First-principles data

RPBE on rescaled r2SCAN geometries gives a free-standing 3.01 nm thick (11-20) film of Os (#194) (22-atomic-layer-thick film) (remark: this method missed its lab check on elements' work functions) a work function of 4.61 eV.
r2SCAN+rVV10 gives the ligand transfer F* + WCl6 → Cl* + WFCl5, which hands Cl to a top Hf atom (originally bonded to 6 F) on HfF4(100) (1.52 nm² cell) (remark: this method missed its lab check on barriers; a more strongly bound state lies off this path) an overall barrier (largest rise from any state to a later one, desorption included) of 0.88 eV.